Within r²SCAN molecular dynamics, the recoil ejection of HfCl from the surface of aminated monoclinic HfO2(001), with 3.8 bridging NH2 and 3.8 bridging OH per nm², then modified (added HCl: 1.9 per nm²) (kick along the outward normal to the group HfCl as a whole with ligands that it shared with its neighbours, which has 6 Hf-O and 1 Cl-Hf bonds to the surface and whose Hf lies 3.18 Å below the highest atom, 1.06 nm² cell at 0 K, one trajectory after a recoil of 25.11 eV, the departing fragment being the kicked atoms with any ligands that hung on them, less any that have broken away) (remark: may be off, as the trajectory didn't conserve energy well) is found to have a peak retarding force on the leaving fragment of 7.56 eV/Å and a height of the departing fragment above its starting position at the greatest restoring force of 0.62 Å.